Computed values

Formula; Symmetry; System; Method; Remark; Result
NbCo8; I4/mmm; on the lattice of NbRu8; DFT (PBEsol); -; "nearest-neighbor distance averaged over all atoms 2.563 angstrom; average distance from the Co site to its 12 nearest neighbors 2.685 angstrom"
TaRh5; Cmmm; -; OFR2; doubtful: it includes the strain energy of another functional's geometry; formation energy from the elements -0.39 eV/atom
MgNbFe2; Fm-3m; -; DFT-LDA; -; magnetization M 0.14 Bohr magnetons per atom
Ru6Rh4CuNi; P3m1; -; PET-OMat-S (machine-learned potential); -; "C44 86.69 GPa; isotropic Poisson ratio (VRH) 0.295; polycrystalline longitudinal elastic wave velocity vl 5.903 km s⁻¹; aggregate shear-wave velocity VS 3.183 km s⁻¹; θD from the mean sound velocity 443.4 K"
C4H4TlI3N2; P-1; +0.75% uniaxial strain along [010]; r²SCAN+D3(BJ); -; volume per atom 20.8 Å³/atom
Fe6AlSnC2; P4/mmm; P4/mmm order with 67% unlike pairs; DFT (PBEsol); -; magnetization M 0.10 Bohr magnetons per atom
BaAgCuBi2; P4/nmm; on the lattice of BaAgCuSb2; HSE12; -; electronic DOS in a window of about ±0.2 eV centered on the Fermi energy 0.255 states/eV per atom
C5H4N2O3Te2; P-1; -; r²SCAN+D3(BJ); -; volume per atom 13.7 Å³/atom
SrMgAl3; I-4m2; -; HISS; -; "electronic DOS in a window of about ±0.2 eV centered on the Fermi energy 0.216 states/eV per atom; VRH shear modulus G 41.44 GPa; polycrystalline Young's modulus (Hill) 98.16 GPa; C11 89.62 GPa; C12 32.54 GPa; C13 26.93 GPa"
Cu2Sn3GeTe6; C2/m; -; DFT (r2SCAN); -; electronic DOS in a window of about ±0.4 eV centered on the Fermi energy 0.333 states/eV per atom
Hf4Ni4BiSb3; Fmm2; -; HSE06+D3(BJ); -; electronic DOS in a window of about ±0.4 eV centered on the Fermi energy 0.422 states/eV per atom
PbSiCSn; Pmm2; on the lattice of GeSiCSn; hybrid DFT (HSE06); -; electronic DOS in a window of about ±0.2 eV centered on the Fermi energy 0.126 states/eV per atom